Simulation summary

DD-PBE0 on HSE06 geometries gives the Li_Ga–Ca_Ga complex in hexagonal gallium nitride (charge -2, spin 1/2, about Cs symmetry, nucleus: Ga with 4 N at 1.94 to 1.96 Å, 3.35 Å from the atom with the most spin) a quadrupole coupling eQVzz/h of ⁶⁹Ga of 4.99 MHz and a net spin on the atom (in its Voronoi cell) of -0.001 electrons. r2SCAN on HSE06 geometries gives the V_O–V_O complex in β-gallium(III) oxide (charge +1, spin 1/2, on the O site with 3 Ga at a mean 1.91 Å and the O site with 3 Ga at a mean 1.87 Å, about C1 symmetry, nucleus: Ga with 5 O at 1.91 to 2.04 Å, 3.34 Å from the atom with the most spin) (remark: this charge is never the stable one) a quadrupole coupling eQVzz/h of ⁶⁹Ga of 28.8 MHz and a net spin on the atom (in its Voronoi cell) of 0.098 electrons.